DFT results

* Cr2SnV3(PO4)6 (space group P1): r²SCAN+U volume dependence of the magnetic moment, ∂ln m/∂ln V 0.22, bulk modulus (K) 140 GPa
* orthorhombic SnSc$_{2}$O (space group Pnma): r²SCAN volume dependence of the magnetic moment, ∂ln m/∂ln V 0.23, bulk modulus (K) 79.3 GPa
* tetragonal Co$_{5}$Nb$_{3}$B$_{2}$ (space group P4/mbm): r²SCAN volume dependence of the magnetic moment, ∂ln m/∂ln V 0.90, bulk modulus (K) 241 GPa
* rhombohedral Zn$_{9}$Hf$_{2}$Y (space group R$\bar{3}$m): r²SCAN volume dependence of the magnetic moment, ∂ln m/∂ln V -0.01, bulk modulus (K) 107 GPa
* monoclinic BaTi$_{3}$B$_{4}$O$_{12}$ (space group C2): r²SCAN+U volume dependence of the magnetic moment, ∂ln m/∂ln V 0.26, bulk modulus (K) 135 GPa
* tetragonal In$_{2}$La$_{2}$Sr (space group P4/mbm): r²SCAN volume dependence of the magnetic moment, ∂ln m/∂ln V -0.15, bulk modulus (K) 39.9 GPa
* orthorhombic AlCu$_{3}$Y$_{4}$ (space group Pmm2): r²SCAN volume dependence of the magnetic moment, ∂ln m/∂ln V -0.46, bulk modulus (K) 66.9 GPa
* orthorhombic Ir$_{5}$CoTa$_{2}$ (space group Amm2): r²SCAN volume dependence of the magnetic moment, ∂ln m/∂ln V 2.26, bulk modulus (K) 319 GPa
* monoclinic V$_{5}$CsSe$_{8}$ (space group C2/m): r²SCAN volume dependence of the magnetic moment, ∂ln m/∂ln V 0.27, bulk modulus (K) 52.4 GPa
* tetragonal Ga$_{2}$AuRh$_{4}$Cr (space group P4/mmm): r²SCAN volume dependence of the magnetic moment, ∂ln m/∂ln V 1.27, bulk modulus (K) 206 GPa
* orthorhombic RhCuSr$_{2}$O$_{5}$ (space group Cmc2$_{1}$): r²SCAN volume dependence of the magnetic moment, ∂ln m/∂ln V 1.32, bulk modulus (K) 95.4 GPa
* tetragonal V$_{3}$O$_{7}$ (space group I4/mmm): r²SCAN+U volume dependence of the magnetic moment, ∂ln m/∂ln V 0.37, bulk modulus (K) 164 GPa
* monoclinic Mn$_{3}$LaSr$_{2}$O$_{9}$ (space group C2/c): r²SCAN+U volume dependence of the magnetic moment, ∂ln m/∂ln V 0.43, bulk modulus (K) 174 GPa
* trigonal MnZrSb$_{2}$ (space group P$\bar{3}$m1): r²SCAN volume dependence of the magnetic moment, ∂ln m/∂ln V 0.47, bulk modulus (K) 69.0 GPa
* orthorhombic Ti$_{2}$HfAs (space group Cmcm): r²SCAN volume dependence of the magnetic moment, ∂ln m/∂ln V 10.3, bulk modulus (K) 139 GPa
* hexagonal Ta$_{4}$NiS$_{8}$ (space group P6$_{3}$/mmc): r²SCAN volume dependence of the magnetic moment, ∂ln m/∂ln V 0.83, bulk modulus (K) 78.1 GPa